DFT results

dissociative ionization of gaseous RuHF2 into RuF2 + H⁺ + 2 e⁻ by electron impact; PBE0-D3(BJ)//ωB97X-D3(BJ) (remark: not checked against measurements); thermochemical threshold energy at 0 K: 15.91 eV
surface-fluorinated α-Al2O3(0001), 15.3 F nm⁻², ligand transfer F* + Hacac → acac* + HF, which hands acac to a top Al atom (originally bonded to 3 O and 3 F), 1.37 nm² cell; r2SCAN+rVV10 (remark: not checked against measurements; a surface atom is also pulled from its site); reaction energy (from the separated reactants to the adsorbed products, before desorption): 1.56 eV
clean C54 TiSi2(001) surface, surface Ti atom (bonded to 5 Si, and to Cl of the adsorbate; 0.1 Å above the adsorbate-free surface's top heavy atom) beside reacted HCl (split into Cl (on Ti) and H (on Si and Ti)), coverage 0.64 per nm²; PBEsol ΔSCF on r2SCAN+rVV10 geometries (remark: its lab check passed, but had no case like this; the thin slab distorts; the surface is metastable, as it has a lower form; includes a rearrangement of the slab; other products may be lower); core-level Ti 2p3/2 binding-energy shift (relative to the substrate's own line): 0.80 eV
perovskite-phase SrTiO3 with Ba occupying 3 of the Sr sites in 4 formula units, lowest arrangement found, (001) film at -1% biaxial strain, space group Pm; r2SCAN+rVV10 (remark: not checked against measurements; functionals give different space groups; for one orientation of the dopants); effective coordination number of Sr: 11.8; largest displacement of Sr from its ideal site: 0.12 Å; mean bond length of Ti: 1.954 Å; shortest bond of Ti: 1.836 Å; effective coordination number of Ti: 5.5; largest displacement of Ti from its ideal site: 0.18 Å
AlSb (F-43m, cubic), Sb vacancy at the (111) intrinsic stacking fault, charge +1; PBEsol on rescaled r2SCAN geometries (VASP) (remark: not checked against measurements; the reference site may not be converged; a lower structure may be missing; uncertain by about 0.005 eV from the potential step across the fault); segregation energy (on the site nearest the fault plane, negative if bound, from the side of the polar fault on which the guest's energy is lower): -0.074 eV; segregation energy (on the lowest site near the fault, negative if bound, from the side of the polar fault on which the guest's energy is lower): -0.119 eV
wurtzite GaN with Zn on 8.33% of the cation sites and Si on 8.33% of the cation sites, stress-free, one quasi-random Ga40Zn4Si4N48 cell; r2SCAN meta-GGA (remark: not checked against measurements); lattice constant a: 3.169 Å; lattice constant c: 5.168 Å
the reaction SiHN(CH3)2* → SiN(CH3)2* + H* on Si-terminated tetragonal WSi2(112); harmonic transition-state theory on optB88-vdW//rev-vdW-DF2 (remark: the same calculation in rev-vdW-DF2 missed its lab check on barriers; the barrier may be too low, as DFT didn't follow the whole path); log10 of the backward rate constant in s⁻¹ (300 °C, per site at unit coverages): 5.8
rutile GeO2 (P42/mnm, tetragonal), complex of a Si substitutional on Ge and a missing Ge atom, in its lowest form at each charge; DD-r2SCAN (remark: not checked against measurements); relaxation volume (charge -2, Fermi level at the valence band top): 2.4 Å³; relaxation volume (charge -2, Fermi level at the conduction band bottom): -14.3 Å³